Simulation summary

Formula & Symmetry & Theory & Average DOS within approximately ±0.2 eV of the Fermi level [states/eV per atom] \\
\hline
NiSnZr4 & I422 & LDA & 1.231 \\